Simulation summary

Within DFT (PBEsol), a neutral native Sn interstitial in Pb4Sn2S3Te3 (No. 156) (48-atom cell, from the pure elements) (remark: doubtful) is found to have a formation energy of 1.99 eV. the Y2Co3Ge(10-10) surface (No. 194) (4.5 Å film) was studied in DFT (PBEsol), where its surface energy equals 1.55 J/m². LaRhBN (P4/nmm) was studied in DFT (PBEsol) (remark: without LO-TO splitting), where its highest zone-center phonon equals 969 cm⁻¹. Within r²SCAN-L, Ti4AlN3 MAX phase is found to have a computed gap between filled and empty levels of 0.000 eV. Within r²SCAN-L, an Al substitutional on Sn (4-fold site) in Pt2AgSn4 (No. 166) (1 in 16) (remark: doubtful: it includes the strain energy of another functional's geometry) is found to have a substitution energy of -0.67 eV. the KAgF3(001) surface (No. 62) (12.0 Å film) was studied in HSE06 hybrid DFT (remark: doubtful: it includes the strain energy of another functional's geometry), where its surface energy equals 0.09 J/m². A sheet of Sn2S3Te (C2/m) (2 layers) was studied in HSE06+D3, where its mean distance to the nearest neighbour equals 2.619 Å, its height between the outermost atoms equals 10.14 Å and its mean spacing of the layers equals 6.429 Å. the InSn3(100) surface (No. 139) (4.7 Å film) was studied in HSE06 hybrid DFT (remark: doubtful), where its work function equals 4.47 eV. The (010) surface of Mg2PdAu6 (C2/m) (7.9 Å film) was studied in r2SCAN meta-GGA, where its mean distance to the nearest neighbour equals 2.739 Å, its distance between the film's outermost nuclei equals 5.893 Å and its shortest distance between two atoms equals 2.644 Å. P substituting for S (next to 3 Mo) in MoTaS4 (P-6m2) (1 in 16) was studied in r²SCAN-L, where its density of states within about 0.4 eV of the Fermi level equals 0.474 states/eV per atom. Within OFR2, U2Pd2In (No. 127) is found to have a magnetic moment of 0.90 μB per atom. Ti4Mo (No. 11) was studied in BEEF-vdW, where its density of states within about 0.2 eV of the Fermi level equals 1.382 states/eV per atom. A (100) film of Au8Ag3 (about 13 Å thick ({510} on the underlying cubic axes), with Cu for the outermost Au) was studied in r2SCAN meta-GGA, where its density of states within about 0.2 eV of the Fermi level equals 0.265 states/eV per atom. LaBiO3 (No. 62) was studied in DFT (PBEsol), where its lowest optical phonon at the zone centre (negative if imaginary) equals 33.22 cm⁻¹. Within PET-OMat-S (machine-learned potential), MgYPd2 (No. 123) (remark: without LO-TO splitting) is found to have a highest zone-center phonon of 260 cm⁻¹. Mn substituting for Ti (site 2 of 2) in Ti3MoCo2Si3 (Amm2) (1 in 12) was studied in HSE12s, where its largest spin moment on one atom equals 4.086 μB. Within r2SCAN meta-GGA, Mg4Al7Ge (No. 5) (middle pair) is found to have a lattice constant a of 5.921 Å, a lattice constant b of 24.57 Å, a lattice constant c of 5.923 Å and a shortest distance between the two Ge atoms of 4.109 Å. Within vdW-DF3-opt1, Zn7S2Te5 (No. 160) (remark: doubtful: it includes the strain energy of another functional's geometry) is found to have a formation energy of -0.48 eV per atom. CuHgCo2S4 (No. 10) was studied in DFT (PBEsol), where its density of states within about 0.4 eV of the Fermi level equals 0.402 states/eV per atom and its energy of mixing from HgCoS2 and CuCoS2 in the R-3m structure equals 23.95 meV/atom. Within HSE03, Pd8Al2Sb (No. 12) is found to have a computed band gap of 0.00 eV. Within DD-RSH-CAM, a neutral F vacancy (site 3 of 3) in FrY2F7 (Cmmm) (30-atom cell) is found to have a computed widest gap near the Fermi level of 7.903 eV, a computed gap between filled and empty levels of 3.396 eV, a net spin moment of the cell of 1 μB and a largest spin moment on one atom of 0.055 μB. Within r2SCAN meta-GGA, a Li substitutional on Mg in CaMgAg4 (No. 216) (1 in 4) is found to have a lattice constant a of 7.897 Å, a mean distance from the doped site to its 16 nearest neighbours of 3.311 Å and a change in volume per atom of -0.054 %. Within r2SCAN meta-GGA, a S substitutional on Cl (next to 1 V) in K2VCl3F (No. 71) (1 in 15) (remark: not the ground state) is found to have a computed gap between filled and empty levels of 0.206 eV. The (100) surface of TaNi2Al5 (I4/mmm) (5.9 Å film) was studied in PET-OMat-S (machine-learned potential), where its surface energy equals 1.75 J/m².